Calculated properties

* polar orthorhombic (Pca21) HfO2 with Ba on 6.25% of the cation sites and compensating vacancies on 3.12% of the O sites, (111) film at +2% biaxial strain, one quasi-random Hf30Ba2O62 cell: r²SCAN+rVV10 crystallographic density 10.018 g cm⁻³, effective IR-active phonon frequency 254 cm-1
* amorphous-phase Ti45N30O25, structure obtained by quenching the liquid: PBEsol (remark: a learned potential made the glass) mass-to-volume ratio m/V 4.61 g cm⁻³
* solid Co(C17H23)2 (C17H23 has SMILES CC(C)(C)c1c[c-](C(C)(C)C)c2ccccc12), molecular solid, P21/c, 4 f.u. per primitive cell: rev-vdW-DF2 dens. 1.248 g cm⁻³, lattice parameter along the unique axis 9.617 Å
* ruthenium (P63/mmc), As randomly substituted for Ru, 12.0 for every 100 atomic sites of the perfect crystal: PBEsol volumetric mass density 12.1 g cm⁻³, relative volume difference from the pristine crystal with the same number of sites (uncertain by 0.5 percentage points or more) 1.7 %
* amorphous Ta48Si12C40, melt-quenched: PBEsol (remark: some light atoms bonded to each other; a learned potential made the glass) mass-to-volume ratio m/V 12.5 g cm⁻³
* solid Sr(C17H29)2(thf) (C17H29 has SMILES CC(C)(C)c1cc(C(C)(C)C)[c-](C(C)(C)C)c1), molecular crystal, space group P21/c, 4 formula units per primitive cell, hypothetical packing copied from the Ba analogue: rev-vdW-DF2 dens. 1.143 g cm⁻³, lattice parameter along the unique axis 23.065 Å
* Al,H-codoped t-HfO2 (P42/nmc) with 6.25% Al on the cation sublattice and 3.12% H on the anion sublattice, unstressed, disorder represented by a single Hf30Al2O62H2 quasirandom cell: r²SCAN+rVV10 (remark: the tetragonal cell is distorted, and is tetragonal only on average) crystallographic density 10.149 g cm⁻³
* RhAl (Pm-3m), randomly placed Ni atoms on Rh sites, 11.8 per 100 lattice sites, or 24% of the Rh sites: PBEsol volumetric mass density 7.70 g cm⁻³, relative volume difference from the pristine crystal with the same number of sites (uncertain by 0.5 percentage points or more) -1.8 %
* P21/c monoclinic phase of HfO2 with Sc dopants on 6.25% of cation sites and Mo co-dopants on 3.12%, unstressed, disorder represented by a single Hf29Sc2MoO64 quasirandom cell: r²SCAN+rVV10 crystallographic density 9.719 g cm⁻³, effective IR-active phonon frequency 344 cm-1
* amorphous-phase Ti60Al15C25, structure obtained by quenching the liquid: PBEsol (remark: some light atoms bonded to each other; a learned potential made the glass) mass-to-volume ratio m/V 4.33 g cm⁻³
* monoclinic (P21/c) Hf0.5Zr0.5O2 with Gd on 12.5% of the cation sites, Si on 6.25% of the cation sites and compensating vacancies on 3.12% of the O sites, stress-free, one quasi-random Hf13Zr13Gd4Si2O62 cell: r²SCAN+rVV10 crystallographic density 7.602 g cm⁻³, effective IR-active phonon frequency 340 cm-1
* solid C6H18Cl2NSbSi2 (SMILES C[Si](C)(C)[N]([Sb]([Cl])[Cl])[Si](C)(C)C), molecular crystal, space group P-1, 4 formula units per primitive cell: rev-vdW-DF2 dens. 1.683 g cm⁻³
* C-doped Pca2₁ ZrO2 with C substituting on 3.12% of the anion sublattice and compensating O vacancies on 3.12% of O sites, unstrained Zr32C2O60 supercell: r²SCAN+rVV10 crystallographic density 5.946 g cm⁻³, effective IR-active phonon frequency 296 cm-1
* amorphous-phase Ru36Ta54C10, structure obtained by quenching the liquid: PBEsol (remark: a learned potential made the glass) mass-to-volume ratio m/V 14.8 g cm⁻³
* amorphous Ir72Ta18N10, melt-quenched: PBEsol (remark: a learned potential made the glass) mass-to-volume ratio m/V 19.6 g cm⁻³
* polar orthorhombic (Pca21) HfO2 with Y on 12.5% of the cation sites and compensating vacancies on 3.12% of the O sites, (001) film, -2% biaxial strain, one Hf28Y4O62 SQS: r²SCAN+rVV10 crystallographic density 9.988 g cm⁻³, effective IR-active phonon frequency 305 cm-1
* Li-Zr co-doped wurtzite GaN with 8.33% Li and 16.7% Zr on the cation sites, unstressed, disorder represented by a single Ga36Zr8Li4N48 quasirandom cell: r²SCAN+rVV10 crystallographic density 5.700 g cm⁻³, effective polar phonon frequency perpendicular to c 522 cm-1, effective frequency of polar phonons polarised along c 459 cm-1
* amorphous-phase Ti48C12N40, structure obtained by quenching the liquid: PBEsol (remark: some light atoms bonded to each other; a learned potential made the glass) mass-to-volume ratio m/V 4.62 g cm⁻³
* solid Na4(C8H6F6NO)4 (C8H6F6NO has SMILES C=CCN=C(C=C([O-])C(F)(F)F)C(F)(F)F), disordered molecular crystal modeled as ordered, space group P21/c, 4 formula units in the primitive cell: rev-vdW-DF2 dens. 1.705 g cm⁻³, lattice parameter along the unique axis 21.306 Å
* Sr-Ge co-doped wurtzite GaN with 4.17% Sr and 4.17% Ge on the cation sites, unstressed, disorder represented by a single Ga44Sr2Ge2N48 quasirandom cell: r²SCAN+rVV10 crystallographic density 6.054 g cm⁻³, effective polar phonon frequency perpendicular to c 539 cm-1, effective frequency of polar phonons polarised along c 513 cm-1
* solid Cu4Ni2(dmae)4(acac)2(OH)2Cl4, molecular solid, P21/c, 2 f.u. per primitive cell: rev-vdW-DF2 (remark: the crystal's electronic state is unsure) dens. 1.700 g cm⁻³, lattice parameter along the unique axis 10.611 Å
* titanium disilicide (Fddd), Zr randomly substituted for Ti, concentration 19% on the titanium sublattice, 6.2 per 100 sites overall: PBEsol volumetric mass density 4.35 g cm⁻³, relative volume difference from the pristine crystal with the same number of sites (uncertain by 0.5 percentage points or more) 3.6 %
* aluminum (Fm-3m), Ge randomly substituted for Al, 12.0 for every 100 atomic sites of the perfect crystal: PBEsol volumetric mass density 3.28 g cm⁻³, relative volume difference from the pristine crystal with the same number of sites (uncertain by 0.5 percentage points or more) 1.4 %
* iridium (Fm-3m), Zn randomly substituted for Ir, 5.8 for every 100 atomic sites of the perfect crystal: PBEsol volumetric mass density 21.8 g cm⁻³, relative volume difference from the pristine crystal with the same number of sites (uncertain by 0.5 percentage points or more) -0.2 %
* amorphous-phase Ta48Al12N40, structure obtained by quenching the liquid: PBEsol (remark: a learned potential made the glass) mass-to-volume ratio m/V 12.1 g cm⁻³
* Tb-doped, O-deficient tetragonal ZrO2 (P42/nmc) with Tb on 12.5% of cation sites and compensating vacancies on 3.12% of O sites, unstressed, disorder represented by a single Zr28Tb4O62 quasirandom cell: r²SCAN+rVV10 crystallographic density 6.377 g cm⁻³, effective IR-active phonon frequency 239 cm-1
* solid Fe(C17H29)(C13H19) (C17H29 has SMILES CC(C)(C)c1cc(C(C)(C)C)[c-](C(C)(C)C)c1, C13H19 has SMILES C=C(C)[CH-]C1=CCC2CC1C2(C)C), crystal of discrete molecules, P212121, 4 f.u. per primitive cell: rev-vdW-DF2 dens. 1.201 g cm⁻³, smallest of the lattice parameters a, b and c 9.536 Å, lattice constant along the cell axis of intermediate length 14.782 Å, maximum cell length 18.226 Å
* nickel monoaluminide (Pm-3m), Sn randomly substituted for Al, concentration 50% on the aluminum sublattice, 25.0 per 100 sites overall: PBEsol (remark: the lattice partly rebuilt itself on relaxing; a cell changed shape, which a film might not allow) volumetric mass density 7.89 g cm⁻³, relative volume difference from the pristine crystal with the same number of sites (uncertain by 0.5 percentage points or more) 18.7 %
* tetragonal (P42/nmc) ZrO2 co-doped with 6.25 at.% Sc and 3.12 at.% W (cation basis), unstressed, disorder represented by a single Zr29Sc2WO64 quasirandom cell: r²SCAN+rVV10 crystallographic density 6.110 g cm⁻³
* solid Os(C16H20) (C16H20 has SMILES CC(C)(c1ccc[cH-]1)C(C)(C)c1ccc[cH-]1), molecular solid, P21/c, 12 f.u. per primitive cell, assumed isostructural with the ruthenium analogue: rev-vdW-DF2 dens. 2.122 g cm⁻³, lattice parameter along the unique axis 32.518 Å
* amorphous-phase Ti36Al54N10, structure obtained by quenching the liquid: PBEsol (remark: a learned potential made the glass) mass-to-volume ratio m/V 3.60 g cm⁻³
* tetragonal (P42/nmc) Hf0.5Zr0.5O2 with Se on 1.56% of the anion sites, stress-free, one quasi-random Hf16Zr16O63Se cell: r²SCAN+rVV10 (remark: the tetragonal cell is distorted, and is tetragonal only on average) crystallographic density 8.199 g cm⁻³, effective IR-active phonon frequency 170 cm-1